According to HSE06, Ti on Si's site next to interstitial C in 4H-SiC in P63mc (4H polytype, charge -1, spin 1/2, on the quasi-cubic site of Si, about Cs symmetry, nucleus: Si with 4 C at 1.80 to 1.90 Å, 2.62 Å from the atom with the most spin, mean of 2 alike) has a net spin on the atom (in its Voronoi cell) of 0.047 electrons, a net s spin on the atom (in its PAW sphere) of 0.015 electrons, a net p spin on the atom (in its PAW sphere) of 0.025 electrons and a net d spin on the atom (in its PAW sphere) of 0.004 electrons.